DFT (PBEsol) run on ZrMgTeO₆ (P312, no. 149), +3% equibiaxial strain in (112̄0), other strain components zero finished: strain energy Es = 14.91 meV per atom, mean in-plane stress (negative in compression) = 5.931 GPa
MACE-MPA-0 (machine-learned potential) run on ZrTlLiF₆ (P312, no. 149), under biaxial strain of +1.5% in the (0001) plane finished: strain energy Es = 1.249 meV per atom, mean in-plane stress (negative in compression) = 0.697 GPa
r2SCAN meta-GGA run on In3Ga2P4Sb (Cm), +0.75% shear strain between [100] and [010] finished: strain energy Es = 0.130 meV per atom, σ_shear = 0.221 GPa
MACE-MPA-0 (machine-learned potential) run on NiAs-type magnesium telluride, +3% equibiaxial strain in (112̄0), other strain components zero finished: strain energy Es = 15.63 meV per atom, mean in-plane stress (negative in compression) = 2.883 GPa
DFT (PBEsol) run on TiSiO4 (I-4), -1% biaxial strain in the (001) plane finished: strain energy Es = 1.172 meV per atom, mean in-plane stress (negative in compression) = -0.841 GPa
DFT (PBEsol) run on SnAgSb (F4̄3m, no. 216), +2.25% uniaxial deformation along [001], cell otherwise fixed finished: strain energy Es = 3.217 meV per atom, longitudinal stress in uniaxial tension (+) or compression (−) = 1.897 GPa
SOGGA run on Zn₄CdSe₄Te (R3m, no. 160), under biaxial strain of -0.8% in the (112̄0) plane finished: strain energy Es = 1.087 meV per atom, mean in-plane stress (negative in compression) = -0.815 GPa
PET-OMat-S+D3(BJ) (machine-learned potential) run on Al₃W₃Nb₂TaTi₃ (Imm2, no. 44), +2% equibiaxial strain in (001), other strain components zero finished: strain energy Es = 14.69 meV per atom, mean in-plane stress (negative in compression) = 7.032 GPa
OFR2 run on AlGaScN₃ (P3m1, no. 156), [11̄00] axis strained uniaxially by -0.5% finished: strain energy Es = 0.334 meV per atom, longitudinal stress in uniaxial tension (+) or compression (−) = -1.987 GPa
rev-vdW-DF2 run on CdRb₂F₂I₂ (I4/mmm, no. 139), under biaxial strain of -0.5% in the (001) plane finished: strain energy Es = 0.298 meV per atom, mean in-plane stress (negative in compression) = -0.329 GPa
PET-OMat-S+D3(BJ) (machine-learned potential) run on WBaSe₄ (I4₁/amd, no. 141), under biaxial strain of -2% in the (001) plane finished: strain energy Es = 4.633 meV per atom, mean in-plane stress (negative in compression) = -1.121 GPa
DFT-LDA run on Ba3SrNb2O9 (P-3m1), +2.4% biaxial strain in the (0001) plane, other dimensions held finished: strain energy Es = 15.58 meV per atom, mean in-plane stress (negative in compression) = 6.541 GPa